Relaxed structures from a DFT study of one Cl2 molecule in amorphous SiO2 of ordinary density, built by bond switching

They can include metastable forms, forms that only their symmetry keeps from distorting, and reference structures, such as a clean host or a free molecule. Many lattices were held, and may come from another functional. Learned potentials proposed many of the starting structures, and made any amorphous part.

A cell of the film with one added Cl2 (2 Cl, 72 O and 36 Si atoms), relaxed in r2SCAN+rVV10:
110
Lattice="11.4736 -0.0579 0.1384 -0.0578 11.8644 0.1829 0.1383 0.1832 11.6445" pbc="T T T"
O 4.265 7.224 0.284
O 6.069 10.329 0.289
O 9.311 9.682 0.487
Si 4.933 3.132 0.718
O 6.516 2.856 0.801
O 9.535 4.372 0.784
Si 0.599 1.041 0.871
O 11.331 2.405 0.871
O 10.974 11.622 1
O 8.82 1.843 1.122
O 4.737 4.605 1.362
Si 9.952 2.964 1.482
O 4.112 2.023 1.579
Si 3.685 7.835 1.649
O 2.12 8.233 1.587
Si 10.185 10.37 1.65
Si 5.698 10.201 1.847
O 4.469 9.191 1.997
O 11.228 9.255 2.179
O 1.246 0.867 2.324
O 5.349 11.671 2.377
Si 1.161 8.916 2.702
O 6.902 9.611 2.734
Si 4.607 1.055 2.789
Si 4.887 5.394 2.777
O 3.9 6.666 2.756
O 9.204 10.838 2.865
O 10.223 3.199 3.044
O 6.41 5.927 3.109
O 1.86 10.263 3.273
O 3.384 0.524 3.698
O 5.623 1.909 3.699
O 8.96 5.391 3.695
Si 8.119 9.956 3.71
Si 1.831 11.831 3.675
O 0.965 7.826 3.87
O 4.502 4.341 3.966
Si 10.163 4.387 4.121
O 0.033 5.345 4.079
Si 7.456 5.425 4.249
O 8.855 8.572 4.16
Si 5.529 3.245 4.592
O 7 3.915 4.627
O 1.04 0.14 4.849
Si 0.397 6.71 4.872
Cl 3.877 9.045 5.022
O 7.617 10.647 5.114
Cl 5.457 7.886 5.319
O 10.787 9.91 5.289
O 9.884 3.648 5.522
Si 9.773 8.649 5.502
O 10.018 0.551 5.657
O 7.505 6.246 5.676
O 10.535 7.257 5.731
Si 11.188 11.339 5.957
O 5.079 2.812 6.074
O 1.427 6.385 6.051
O 7.461 1.765 6.36
Si 8.872 1.022 6.728
Si 7.75 10.219 6.705
O 5.345 0.311 6.839
O 8.813 8.998 6.765
Si 5.951 1.794 6.978
Si 9.819 3.641 7.127
Si 7.485 5.746 7.235
O 3.641 6.319 7.333
O 0.139 11.054 7.333
O 6.362 9.835 7.429
O 6.015 5.142 7.507
Si 2.074 6.676 7.486
O 8.611 4.63 7.557
O 8.344 11.479 7.554
O 9.578 2.128 7.677
O 11.256 4.097 7.677
O 3.782 10.267 7.827
O 1.993 8.245 7.872
Si 5.25 10.888 7.987
Si 4.609 5.419 8.238
O 7.71 6.968 8.253
O 5.775 2.238 8.541
O 3.868 4.021 8.489
O 1.386 5.809 8.681
Si 2.837 9.327 8.73
Si 0.413 11.114 8.919
Si 0.404 4.552 8.976
O 0.673 0.817 9.07
O 3.224 1.637 9.198
Si 4.411 2.734 9.287
O 1.727 10.29 9.402
O 5.594 11.312 9.519
O 1.201 3.316 9.656
O 4.826 6.131 9.671
Si 1.724 1.786 9.808
Si 7.863 7.283 9.831
O 3.863 8.61 9.755
O 10.64 10.427 9.837
O 10.612 4.927 10.03
O 9.106 8.283 10.053
O 8.049 10.646 10.071
Si 4.9 7.557 10.416
O 6.477 7.966 10.358
O 8.479 3.294 10.511
Si 9.336 9.807 10.522
O 8.206 5.915 10.634
Si 6.739 11.343 10.663
O 4.644 3.181 10.818
O 7.21 0.978 10.934
Si 9.245 4.703 10.862
O 1.843 1.276 11.345
Si 7.821 2.291 11.627

A cell of the film with one added Cl2 (2 Cl, 72 O and 36 Si atoms), relaxed in r2SCAN+rVV10:
110
Lattice="11.4736 -0.0579 0.1384 -0.0578 11.8644 0.1829 0.1383 0.1832 11.6445" pbc="T T T"
O 4.435 7.378 0.319
O 9.313 9.763 0.444
Si 0.651 1.072 0.848
Si 4.992 3.183 0.757
O 9.555 4.389 0.836
O 11.392 2.447 0.927
O 6.56 2.838 0.874
O 11.009 11.675 0.94
O 8.88 1.846 1.108
O 4.845 4.689 1.345
Si 9.991 2.977 1.515
O 2.176 8.206 1.531
O 4.127 2.122 1.643
Si 10.231 10.419 1.588
Si 3.762 7.923 1.667
Si 5.715 10.284 1.796
O 4.462 9.317 2.078
O 11.275 9.28 2.055
O 1.322 0.805 2.277
O 5.451 11.782 2.301
Si 1.171 8.879 2.614
O 6.958 9.675 2.617
Si 4.646 1.089 2.791
Si 4.983 5.479 2.766
O 3.993 6.752 2.769
O 9.283 10.87 2.836
O 10.238 3.199 3.083
O 6.483 6.044 3.139
O 1.91 10.179 3.222
O 3.448 0.42 3.643
Si 8.156 9.992 3.626
Si 1.892 11.739 3.612
O 9.039 5.436 3.721
O 5.624 1.916 3.76
O 0.88 7.785 3.752
O 4.598 4.4 3.925
O 8.851 8.588 4.079
Si 10.194 4.382 4.169
O 0.086 5.306 4.181
Si 7.526 5.486 4.258
O 7.08 3.95 4.55
Si 5.601 3.301 4.577
Si 0.371 6.747 4.861
O 7.626 10.677 5.022
O 1.004 11.865 4.956
O 10.766 9.864 5.314
Si 9.719 8.624 5.455
O 10.065 0.536 5.647
O 9.868 3.635 5.554
Cl 1.755 2.239 5.677
O 7.542 6.27 5.692
O 10.462 7.227 5.679
Si 11.207 11.291 5.942
Cl 2.366 4.09 5.976
O 5.19 2.941 6.089
O 1.415 6.7 6.07
O 7.51 1.783 6.349
Si 7.717 10.234 6.609
Si 8.906 1.01 6.708
O 8.728 8.975 6.689
O 5.341 0.408 6.796
Si 6.002 1.867 6.974
Si 9.781 3.626 7.158
Si 7.504 5.774 7.243
O 3.61 6.393 7.337
O 6.294 9.872 7.274
O 0.206 11.076 7.319
O 5.999 5.288 7.528
Si 2.054 6.804 7.533
O 8.338 11.458 7.487
O 8.527 4.561 7.57
O 9.607 2.093 7.69
O 11.178 4.159 7.728
O 3.769 10.336 7.765
Si 5.245 10.955 7.901
O 2.019 8.335 8.028
Si 4.606 5.545 8.273
O 7.838 6.962 8.27
O 5.822 2.305 8.539
O 3.93 4.137 8.597
O 1.337 5.893 8.668
Si 2.883 9.459 8.789
Si 0.455 11.212 8.906
O 0.704 0.924 9.013
Si 0.385 4.622 8.992
O 3.267 1.735 9.183
Si 4.474 2.809 9.311
O 1.781 10.44 9.448
O 5.637 11.363 9.428
O 1.227 3.404 9.646
O 4.804 6.312 9.677
Si 1.758 1.875 9.774
Si 7.952 7.335 9.833
O 3.959 8.821 9.819
O 10.665 10.537 9.812
O 9.196 8.344 10.02
O 8.057 10.68 10.03
O 10.626 4.985 10.093
O 6.571 8.064 10.306
Si 4.985 7.721 10.427
O 8.473 3.36 10.549
Si 9.369 9.879 10.479
Si 6.744 11.384 10.611
O 8.251 5.998 10.707
O 7.239 1.006 10.921
O 4.729 3.195 10.855
Si 9.259 4.755 10.921
O 1.873 1.345 11.305
Si 7.852 2.308 11.646
O 6.141 10.55 11.857
